Simulation summary

DFT (LDA) predicts that As substituting for S (site 3 of 3) in W2S3Te (P3m1) (1 in 12) (remark: doubtful: it includes the strain energy of another functional's geometry) has a substitution energy E$_{sub}$ of 1.8 eV.
HSE06@PBE predicts that the (100) InAl$_{2}$PAs$_{2}$ surface (I$\bar{4}$m2) (4.1 Å thin film) has a calculated E$_{g}$ of 2.2 eV.
DFT (PBEsol) predicts that the (11$\bar{2}$0) InGaPAs surface (P3m1) (8.3 Å thin film) (remark: doubtful: it includes the strain energy of another functional's geometry) has a surface energy per unit area of 0.6 J/m².
DFT (PBE) gives Mo incorporated on the Te sublattice (Mo$_\text{Te}$) in CsLiTeO$_{4}$ (I$\bar{4}$) (on 1 of 4 sublattice sites) a unit cell dimension a of 6.021 Å, a unit-cell parameter c of 8.231 Å, an average nearest-neighbor distance at the 4-coordinate dopant site of 1.782 Å and a relative change in volume per atom of -0.178 %.
DFT (PBEsol) gives the (11$\bar{2}$0) Cd$_{3}$Zn$_{2}$S$_{3}$Se$_{2}$ surface (R3m) (6.1 Å thin film) an average nearest-neighbour interatomic distance of 2.379 Å, a film thickness (nucleus to nucleus) of 4.427 Å and a closest atom–atom distance of 2.245 Å.
DFT (LDA) predicts that barium zirconium titanium oxide (Ba$_{2}$ZrTiO$_{6}$) (Fm$\bar{3}$m) has a formation energy per atom of -3.6 eV/atom.
PET-MAD-S 1.6 (machine-learned potential) gives Hg incorporated on the Ag sublattice (Hg$_\text{Ag}$) (next to 9 Ag, 1 Bi, 3 Sb and 1 Sr) in SrAg$_{4}$SbBi (R3m) (on 1 of 16 sublattice sites) a substitution energy E$_{sub}$ of 0.5 eV.
HSE06@PBE gives the (0001) hexagonal Na$_{3}$Sb surface (P6$_{3}$/mmc) (14.3 Å thin film) a calculated direct band gap of 1.081 eV. As measured, Na3Sb (hexagonal, P63/mmc) has a band gap of 1.1 eV (n-type photocathode).
DFT (PBEsol) gives titanium niobium oxide (TiNbO$_{4}$) (I$\bar{4}$m2) a mean atomic volume of 12 Å3/atom.
r²SCAN+D3(BJ) predicts that a sheet of 2H-SnS2 (P-3m1) (2 layers) has an electron affinity χ of 5.2 eV. Measurements on SnS2 (P-3m1) find an electron affinity of 4.16 eV (single crystal, 300 K, slight surface contamination, possible band bending, XPS and IPES).
DFT (PBE) gives Hf$_{2}$Ni$_{2}$SiGe (P$\bar{4}$m2) a mean atomic volume of 16 Å3/atom.
DFT (PBEsol) predicts that the (11$\bar{2}$0) CsICl$_{2}$ surface (R$\bar{3}$m) (6.0 Å thin film) has an ionization energy of 6.0 eV.
WC predicts that the (11$\bar{2}$0) surface plane of gallium aluminum phosphide (Ga$_{2}$AlP$_{3}$) (P3m1) (5.8 Å thin film) has an electron affinity χ of 4.9 eV.
SevenNet-l3i5 (machine-learned potential) predicts that CoAuTl$_{2}$Al$_{2}$ intermetallic (R$\bar{3}$m) has a mean atomic volume of 21 Å3/atom.
RPBE gives the (001) alpha-PbF$_{2}$ surface (15.7 Å thin film) an ionization energy of 6.3 eV.
DFT (PBE) predicts that a neutral Sc vacancy (V$_\text{Sc}$) (site 2 of 2) in scandium gallium nitride (Sc$_{4}$GaN$_{5}$) (R$\bar{3}$m) (40-atom host supercell) has a mean outward relaxation of the nearest neighbours around the defect of 0.114 Å and a largest host-atom relaxation distance of 0.122 Å.